Computed values

- Sc₃PtAu₂ (P4/mmm): GGA-PBEsol lowest zone-center optical phonon frequency (negative if imaginary) 52.96 cm^-1